DFT results

At the r2SCAN (on a learned potential's structures, which DFT didn't relax again where its forces were small, with any size correction from that potential's own relaxations) level, melilite-type Y₂Be₂SiO₇ shows an E_m(Cu_i) of 1.15 eV.
At the r2SCAN (on a learned potential's structures, which DFT didn't relax again where its forces were small, with any size correction from that potential's own relaxations) level, SrAlB₃O₇ in No. 67 (ion: Cu, by: interstitial, directions: 1) shows an E_m(Cu_i) of 0.86 eV.
At the r2SCAN (on a learned potential's structures, which DFT didn't relax again where its forces were small, with any size correction from that potential's own relaxations) level, BaSi4O9 in P-6c2 shows an E_m(Cu_i) of 1.34 eV.
According to r2SCAN (on a learned potential's structures, which DFT didn't relax again where its forces were small, with any size correction from that potential's own relaxations), Sr₂BeSi₂O₇ in No. 113 (ion: Cu, by: interstitial, directions: 1) has an E_m(Cu_i) of 1.77 eV.
According to r2SCAN (on a learned potential's structures, which DFT didn't relax again where its forces were small, with any size correction from that potential's own relaxations), antiferrodistortive SrTiO₃ (ion: Cu, by: interstitial, directions: 1) has an E_m(Cu_i) of 1.32 eV.
According to r2SCAN (on a learned potential's structures, which DFT didn't relax again where its forces were small, with any size correction from that potential's own relaxations), Ba₃Mo₂O₉ in No. 194 (ion: Cu, by: interstitial, directions: 1) has an E_m(Cu_i) of 1.77 eV.
According to r2SCAN (on a learned potential's structures, which DFT didn't relax again where its forces were small, with any size correction from that potential's own relaxations), SmPaO₄ in No. 123 (ion: Cu, by: interstitial, directions: 1) has an E_m(Cu_i) of 2.20 eV.
According to r2SCAN+U (on a learned potential's structures, which DFT didn't relax again where its forces were small, with any size correction from that potential's own relaxations), YCoO3 in Pnma (ion: Cu, by: interstitial, directions: 1) has an E_m(Cu_i) of 0.56 eV.
According to r2SCAN (on a learned potential's structures, which DFT didn't relax again where its forces were small, with any size correction from that potential's own relaxations), Mg₃(BO₃)₂ in No. 58 (ion: Cu, by: interstitial, directions: 1) has an E_m(Cu_i) of 1.27 eV.
At the r2SCAN (on a learned potential's structures, which DFT didn't relax again where its forces were small, with any size correction from that potential's own relaxations) level, LaOBr in No. 129 (ion: Cu, by: interstitial, directions: 1) shows an E_m(Cu_i) of 0.85 eV.
At the r2SCAN (on a learned potential's structures, which DFT didn't relax again where its forces were small, with any size correction from that potential's own relaxations) level, rhombohedral HoOF (ion: Cu, by: interstitial, directions: 1) shows an E_m(Cu_i) of 2.27 eV.
At the r2SCAN (on a learned potential's structures, which DFT didn't relax again where its forces were small, with any size correction from that potential's own relaxations) level, PtIn₆Ge₂O₉ in No. 225 shows an E_m(Cu_i) of 0.26 eV.
According to r2SCAN (on a learned potential's structures, which DFT didn't relax again where its forces were small, with any size correction from that potential's own relaxations), Ba₂LaSbO₆ in No. 148 (ion: Cu, by: interstitial, directions: 1) has an E_m(Cu_i) of 1.26 eV.
At the r2SCAN (on a learned potential's structures, which DFT didn't relax again where its forces were small, with any size correction from that potential's own relaxations) level, SrAl2O(BO3)2 in R-3c shows an E_m(Cu_i) of 0.32 eV.
At the r2SCAN (on a learned potential's structures, which DFT didn't relax again where its forces were small, with any size correction from that potential's own relaxations) level, SrAs₂O₆ in No. 162 (ion: Cu, by: interstitial, directions: 1) shows an E_m(Cu_i) of 0.34 eV.
At the r2SCAN (on a learned potential's structures, which DFT didn't relax again where its forces were small, with any size correction from that potential's own relaxations) level, Ca₄P₆N₁₂Se in No. 217 (ion: Cu, by: interstitial, directions: 1) shows an E_m(Cu_i) of 2.47 eV.
According to r2SCAN (on a learned potential's structures, which DFT didn't relax again where its forces were small, with any size correction from that potential's own relaxations), Be4B6O12Te in I-43m (ion: Cu, by: interstitial, directions: 1) has an E_m(Cu_i) of 2.02 eV.